Simulation summary

## CsBi2Br7 (space group P-1, triclinic)
HSE results
unit cell dimension a: 7.856 angstrom
lattice parameter b: 9.942 angstrom
lattice constant c: 10.76 angstrom

## Hf2Ge (space group I4/mcm, tetragonal), Be(Ge) center, doped with 25% beryllium
r²SCAN results
unit cell dimension a: 6.568 angstrom
lattice constant c: 5.245 angstrom
average distance from the dopant site to its 10 nearest neighbors: 2.739 angstrom
relative change in mean atomic volume: -1.788 %